Computed values

HSE03 predicts that Bi substituting for Nb (site 2 of 2) in Ca2Nb3O8 (C2/m) (1 in 6) (remark: doubtful: the average over energy may be far from the value at the Fermi level itself, and can even change the other way) has a N(E) within ~0.4 eV of E_F of 0.113 states/eV per atom. PBEsol gives MgHf₃Ti₂Ni₆ (Immm) a N(E) within ~0.4 eV of E_F of 0.892 states/eV per atom and a mixing enthalpy with respect to Immm MgTi₅Ni₆ and Immm MgHf₅Ni₆ of -1.493 meV per atom. r2SCAN predicts that Mg6Ag2Ga (P-3m1) (remark: doubtful) has a N(E) within ~0.4 eV of E_F of 0.265 states/eV per atom. mBEEF gives HfTiCr₆C₄N₄ (P1̄) a N(E) within ~0.4 eV of E_F of 0.478 states/eV per atom. PBEsol gives Ag₅Pb₂O₆ (P3̄1m) a N(E) within ~0.4 eV of E_F of 0.115 states/eV per atom. r2SCAN gives a neutral missing Co atom in WCoNi₂ (I4̄m2) (supercell size: 32 atoms) a N(E) within ~0.4 eV of E_F of 0.717 states/eV per atom. HSE06+D3(BJ) gives a neutral Se-on-S antisite (site 2 of 7) in TaW3S7Se (Pm) (24-atom cell) a N(E) within ~0.4 eV of E_F of 0.201 states/eV per atom. r2SCAN gives Mg₄Pd₅Au₄ (P1̄) a N(E) within ~0.4 eV of E_F of 0.329 states/eV per atom. HSE06 predicts that an O atom occupying a N lattice site (site 2 of 2) in Ta₂CN (P6̄m2) (8.33% O-doped) has a N(E) within ~0.4 eV of E_F of 0.372 states/eV per atom. r2SCAN gives Ni5Si2 (P2/m) a N(E) within ~0.4 eV of E_F of 0.575 states/eV per atom. HSE06 gives B substituting for C (site 1 of 3) in Si4C3Ge (Pmn21) (1 in 12) a N(E) within ~0.4 eV of E_F of 0.060 states/eV per atom. HSE06 gives Ta₃Nb₅C₄N₄ (Cm) (remark: doubtful: the cell isn't fully relaxed) a N(E) within ~0.4 eV of E_F of 0.310 states/eV per atom. r2SCAN predicts that a Mg atom occupying a Ge lattice site in Cr3Si-type V₃Ge (1-in-8 replacement) has a N(E) within ~0.4 eV of E_F of 1.192 states/eV per atom. r2SCAN gives a neutral Ge vacancy in TiIrGe (Pnma) (24-atom cell) a N(E) within ~0.4 eV of E_F of 0.542 states/eV per atom. r2SCAN gives a Sr atom occupying a La lattice site (12-fold site) in La₃Cu (P4/mmm) (1-in-24 replacement) a N(E) within ~0.4 eV of E_F of 1.284 states/eV per atom. HISS predicts that Au₅Ag₄Zn₄ (P1̄) (remark: doubtful) has a N(E) within ~0.4 eV of E_F of 0.263 states/eV per atom. HISS predicts that HfSi₂ (C2/c) has a N(E) within ~0.4 eV of E_F of 0.204 states/eV per atom. PBEsol predicts that Zr2Sn (I4/mmm) (remark: doubtful: the average over energy may be far from the value at the Fermi level itself, and can even change the other way) has a N(E) within ~0.4 eV of E_F of 0.885 states/eV per atom. PBEsol gives a neutral missing Ti atom in TiNbC (R3̄m) (supercell size: 24 atoms) a N(E) within ~0.4 eV of E_F of 0.633 states/eV per atom. r2SCAN predicts that a neutral missing O atom in YRuPO (P4/nmm) (supercell size: 32 atoms) has a N(E) within ~0.4 eV of E_F of 0.249 states/eV per atom. r2SCAN predicts that AlPt₁₃Pd₂ (Amm2) (pair arrangement: intermediate) has a N(E) within ~0.4 eV of E_F of 1.231 states/eV per atom. MS1 gives a neutral H interstitial in Zr3TiN4 (I4/mmm) (32-atom cell) a N(E) within ~0.4 eV of E_F of 0.369 states/eV per atom. BLYP predicts that Zn substituting for In (6-fold site) in Ni3AgIn2 (P-6m2) (1 in 12) has a N(E) within ~0.4 eV of E_F of 0.766 states/eV per atom. r2SCAN+SOC gives a Pt atom occupying a Si lattice site in tetragonal FeSi₂ (25% Pt-doped) a N(E) within ~0.4 eV of E_F of 0.770 states/eV per atom.